Computed values

KNaMn2O4 (space group Pmmn, #59) | r²SCAN+U+rVV10 | cell volume per atom: 11.8 Å3/atom
Mo3N4S7Cl4 (space group P1) | r²SCAN+rVV10 | cell volume per atom: 23.2 Å3/atom
Rh2Pt3In6 (space group P4/mmm, #123) | GGA-PBE | bulk modulus B: 123 GPa
Be5B7 (space group P-43m, #215) | GGA-PBE | G-modulus: 196 GPa | modulus of elasticity: 442 GPa
C15b HfNi5 | r²SCAN | net spin moment: 0.25 Bohr magnetons per atom
Ba2ZnAs2 (space group Ibam) | HSE | enthalpy of formation: -1.11 eV per atom
Na2Li3Si2H13 (space group P321, #150) | r²SCAN | enthalpy of formation: -0.14 eV per atom
KIn4Cl5 (space group Immm) | r²SCAN+rVV10 | net spin moment: 0.00 Bohr magnetons per atom